Formula; System; Theory; Remark; EB(Zn 2p3/2) (adsorbate-free surface E_vac = 0, calibrated to one experimental line) [eV]
hydroxylated wurtzite ZnO(10-10) (OH_t 3.0 nm⁻², OH_br 3.0 nm⁻², H2O 3.0 nm⁻²); "surface Zn atom (bonded to 3 O, and to Cl of the adsorbate; 1.6 Å below the adsorbate-free surface's top heavy atom) beside reacted SiMe3Cl (split into C3H10OSi (with OH from the slab, with no bond to the surface) and Cl (on Zn)), adsorption density 0.75 nm⁻²"; PBEsol ΔSCF on r2SCAN+rVV10 geometries; "its lab check passed, but had no case like this; its calibration, in a metal, may not carry over; other products may be lower"; 1026.14